DFT results

[HSEsol] Cd3ZnSeTe3 (Cm): calculated Eg = 1.26 eV
[DFT-LDA] SiSn (Pmma), at 8 GPa: calculated Eg = 0.00 eV
[HSE06 hybrid DFT] Ga6P2AsSb3 (P3m1): calculated Eg = 0.19 eV
[r²SCAN+SOC] Pd2InHf (Cmmm): calculated Eg = 0.00 eV; vs observed: Pd2InHf (Heusler, Fm-3m): band gap = 0 eV (a metal, no gap)
[r2SCAN meta-GGA] PtN2O2 (R-3m), at 3 GPa: calculated Eg = 2.07 eV
[PBEsol+DMFT] Ti2Co2Al (Immm): calculated Eg = 0.00 eV
[DD-r²SCANH] Sr3BeN2O (P4/mmm): calculated Eg = 2.66 eV
[r²SCANh] ScInZnSe3 (Cmcm), -1% biaxial strain in the (010) plane: calculated Eg = 1.89 eV
[DD-r²SCANH] Mg2BrI3 (Pm): calculated Eg = 5.78 eV
[DD-RSH-CAM] Ag2CdSiTe4 (I-42m): calculated Eg = 1.17 eV
[BLYP] Ga3SbN3As (P3m1), on the lattice of Ga3AlN3As: calculated Eg = 0.00 eV
[DD-r²SCANH] LaPbSbO6 (P312), at 15 GPa: calculated Eg = 5.13 eV
[HSE06 hybrid DFT] ScAg2In (Fm-3m): calculated Eg = 0.00 eV
[HSE06 hybrid DFT] CaPd2PSb (I4mm): calculated Eg = 0.00 eV
[BLYP] ZrFeRhGa (F-43m), +1.5% biaxial strain in the (001) plane: calculated Eg = 0.00 eV
[HSE06 hybrid DFT] Ni5AsTe2 (I4/mmm): calculated Eg = 0.00 eV
[PBEsol+SOC] Fe3InAl2 (P4/mmm): calculated Eg = 0.00 eV
[SCAN] TiCuAl4 (I4/mmm): calculated Eg = 0.00 eV
[r2SCAN meta-GGA] MgBeGe2Sb4 (I-4): calculated Eg = 0.31 eV
[HSE06 hybrid DFT] K2Mg2AsP (P21/m), 2 + 2 superlattice: calculated Eg = 2.21 eV
[DD-PBE0+SOC] Cs4AuBr3 (Cmmm): calculated Eg = 5.19 eV
[HSE06 hybrid DFT] NbTaGe (Fmmm): calculated Eg = 0.00 eV
[HSE12] MgPdGa (P-6m2): calculated Eg = 0.00 eV
[r2SCAN meta-GGA] Nb2W2RuC5 (P3m1): calculated Eg = 0.00 eV